DFT results

| formula | space group | system | theory | remark | result |
|---|---|---|---|---|---|
| RuCoNi₃Al₅ | Amm2, #38 | - | PBEsol | - | density of electronic states g(E) within roughly 0.4 eV on either side of the Fermi level 0.472 states/eV per atom; spin polarisation of the electronic states near the Fermi level -0.90 %; highest spin moment of any atom 0.495 μB |
| C15 HfV2 | Fd-3m | Y substituting for Hf, 1 in 8 | LDA | - | density of electronic states g(E) within roughly 0.4 eV on either side of the Fermi level 1.683 states/eV per atom |
| MgCo₆Si₄Ge₂ | P3m1, #156 | - | r2SCAN | - | density of electronic states g(E) within roughly 0.4 eV on either side of the Fermi level 0.392 states/eV per atom |
| Cu3Ni | Pm-3m | - | revPBE | doubtful | density of electronic states g(E) within roughly 0.4 eV on either side of the Fermi level 0.560 states/eV per atom |
| Cu3Au-type PdAu₃ | - | Bᵢ⁰, calculated in a cell of 32 atoms | PBEsol | - | density of electronic states g(E) within roughly 0.4 eV on either side of the Fermi level 0.312 states/eV per atom |
| HfZrC₂ | P4/mmm, #123 | Zr_Hf⁰, calculated in a cell of 32 atoms | PBE | - | density of electronic states g(E) within roughly 0.4 eV on either side of the Fermi level 0.149 states/eV per atom |
| MgTiB₄ | P6/mmm, #191 | C_B, with 6.25% carbon | LDA | - | density of electronic states g(E) within roughly 0.4 eV on either side of the Fermi level 0.190 states/eV per atom |
| C15 HfZn2 | Fd-3m | - | SCAN | doubtful | density of electronic states g(E) within roughly 0.4 eV on either side of the Fermi level 0.868 states/eV per atom |
| Ta₄NbC₅ | R3̄m, #166 | - | PBEsol | - | density of electronic states g(E) within roughly 0.4 eV on either side of the Fermi level 0.329 states/eV per atom |
| Nb₂CN | Pmm2, #25 | V_Nb⁰ (next to 4 C and 2 N), calculated in a cell of 32 atoms | PBE | - | density of electronic states g(E) within roughly 0.4 eV on either side of the Fermi level 0.457 states/eV per atom |
| NbMoSe₄ | P6̄m2, #187 | - | PBE | - | density of electronic states g(E) within roughly 0.4 eV on either side of the Fermi level 0.401 states/eV per atom |
| Cu₂AlInF₈ | Immm, #71 | - | PBE | doubtful | density of electronic states g(E) within roughly 0.4 eV on either side of the Fermi level 0.207 states/eV per atom; spin polarisation of the electronic states near the Fermi level -26.78 % |
| Hf₅Zr₂N₇ | R3̄m, #166 | C_N (site 4 of 4), with 14.3% carbon | vdW-DF-C09 | - | density of electronic states g(E) within roughly 0.4 eV on either side of the Fermi level 0.283 states/eV per atom |
| η2-AlCu | - | Al_Cu⁰ (site 1 of 3), calculated in a cell of 30 atoms | r2SCAN | - | density of electronic states g(E) within roughly 0.4 eV on either side of the Fermi level 0.211 states/eV per atom |
| MoReSn₂S₈ | Pmm2, #25 | Sᵢ⁰, calculated in a cell of 24 atoms | rev-vdW-DF2 | - | density of electronic states g(E) within roughly 0.4 eV on either side of the Fermi level 0.333 states/eV per atom |
| LuOs₃B₂ | P6/mmm, #191 | - | PBEsol | - | density of electronic states g(E) within roughly 0.4 eV on either side of the Fermi level 0.562 states/eV per atom |